Calculated properties

TASK on r²SCAN+rVV10 geometries gives a shorted capacitor of polar (Pca21) Hf0.5Zr0.5O2 (111) between Ru(0001) electrodes (6 cation planes thick, ordered alloy, hcp Ru strained to fit the film, abrupt single-domain model, polarization counted from cubic fluorite, with Ta in place of all the outermost cations and 1/2 O added for each outermost cation at its top interface) (remark: not checked against measurements) a difference between the polarities in the two interfaces' mean electron barrier (polarized up minus down) of -0.17 eV.